crystal	space group	case	functional	remark	G$_{ads}$/G$_{total}$ (ballistic, adsorbed N) [%]	layer-resolved ballistic conductance fraction (layer 1 from the top, Si plane) [%]	G$_{layer}$/G$_{total}$ (ballistic, layer 2 from the top, Co/Si) [%]	layer-resolved ballistic conductance fraction (layer 3 from the top, Co plane) [%]	layer-resolved ballistic conductance fraction (layer 4 from the top, Co plane) [%]	G$_{layer}$/G$_{total}$ (ballistic, layer 5 from the top, Co/Si) [%]
CoSi	P2$_{1}$3, #198	suspended (110)-oriented film, 0.62 nm in thickness,, 12-layer slab, both surfaces Si-terminated, cut 0.58 Å above the underlying Co/Si layer, 3.7 N atoms/nm² ordered on the upper surface only, T = 300 K, transport along [001], atomic-sphere projection	r²SCAN	magnetic here, unlike the bulk, perhaps spuriously; functionals differ widely on its moments; the adsorbed layer is unstable against desorbing as molecules	3.9	1.8	12.1	8.5	11.3	9.9